Formula	Symmetry	System	Theory	Remark	Site spin magnetisation (Voronoi-cell integration) [electrons]
monoclinic HfO2	P21/c	In on Hf's site next to Ti on Hf's site, charge 0, spin 1/2, about C1 symmetry, nucleus: Hf with 7 O at 2.03 to 2.24 Å, 3.94 Å from the atom with the most spin	PBEsol on HSE06 geometries	a lower, rearranged state exists	-0.001